Calculated properties

Formula, Space group, Theory, Remark, Mixing energy relative to MgPb4S5 and MgPb4Se5 in the Immm structure [meV per atom]
MgPb4Se4S, "Immm, #71", PBE0, doubtful: it includes the strain energy of another functional's geometry, 1.579
MgPb4Se2S3, "Imm2, #44", r2SCAN, doubtful: the cell and its end members may not have kept one structure, 6.406